Computed values

| Formula | Space group | Method | Result |
|---|---|---|---|
| TaAu | P4/nmm | DFT (r2SCAN) | tantalum 5d occupation number per atom 4.0; DOS-weighted average of E − E_F over occupied Ta 5d states -2.30 eV; gold 5d occupation number per atom 9.6; DOS-weighted average of E − E_F over occupied Au 5d states -5.09 eV |
| Ti4Ru3Rh | Pmmm | DFT (r2SCAN) | titanium 3d occupation number per atom 2.7; DOS-weighted average of E − E_F over occupied Ti 3d states -3.00 eV; ruthenium 4d occupation number per atom 7.4; DOS-weighted average of E − E_F over occupied Ru 4d states -3.30 eV; rhodium 4d occupation number per atom 8.3; DOS-weighted average of E − E_F over occupied Rh 4d states -3.80 eV |
| AcCrMoO6 | P312 | r2SCAN+U | V_zz at the Mo nucleus 2.04 ×10²¹ V/m²; Mo-site field-gradient asymmetry parameter 0.00; modulus of the molybdenum nuclear quadrupole coupling e²Qq/h 1.08 MHz; highest NQR transition frequency for Mo 0.325 MHz; V_zz at the O nucleus -1.56 ×10²¹ V/m²; O-site field-gradient asymmetry parameter 0.71 |
| Mo4AlGeC2 | P-6m2 | DFT (r2SCAN) | reflectance (λ = 450 nm) 45 %; reflectance (λ = 550 nm) 52 %; reflectance (λ = 633 nm) 62 %; reflectance (λ = 650 nm) 64 % |
| MnRh5Zn6 | Immm | DFT (r2SCAN) | ⟨q_Bader⟩(Mn) 0.75 e; ⟨q_Bader⟩(Rh) -0.58 e; ⟨q_Bader⟩(Zn) 0.36 e |
| Sr2YHfAs4 | P2/m | r2SCAN+rVV10 | reflectance (λ = 450 nm) 31 %; reflectance (λ = 550 nm) 35 %; reflectance (λ = 633 nm) 34 %; reflectance (λ = 650 nm) 35 % |
| MgMnSnCl6 | P-31c | hybrid DFT (HSE06) | maximum absolute local magnetic moment on Mn (atomic-sphere integration) 4.49 μB |
| Ca3LaTi4O12 | Pm | r2SCAN+U | elastic constant C44 99.1 GPa; elastic constant C55 97.8 GPa; elastic constant C66 103 GPa; elastic constant C15 0.7 GPa; elastic constant C25 5.2 GPa; elastic constant C35 -1.3 GPa |
| TmNiB4 | Pbam | DFT (r2SCAN) | average interband dielectric loss factor ε″ over the 800–2500 nm band 27 |
| NiCu5Zn2 | P4/mmm | DFT (r2SCAN) | optical absorption per unit volume of a small spherical particle in water between 400 and 700 nm 25 μm²/μm³; optical absorption per unit volume of a small spherical particle in water between 700 and 1350 nm 2.8 μm²/μm³ |
| Pd6SbAs2 | C2/m | DFT (r2SCAN) | plasma frequency ω_p 3.85 eV; r.m.s. Fermi speed 4.58 ×10⁵ m/s; figure of merit ρ_0λ 16.7 ×10⁻¹⁶ Ω m²; ω_p,min 3.31 eV; maximum Drude plasma frequency 4.54 eV; product of resistivity and electron mean free path along the most favourable axis 13.5 ×10⁻¹⁶ Ω m² |
| RaNi2S4 | P21/m | DFT (r2SCAN) | mean Bader atomic volume of radium 29.3 Å3; mean Bader atomic volume of nickel 13.8 Å3; mean Bader atomic volume of sulfur 22.7 Å3 |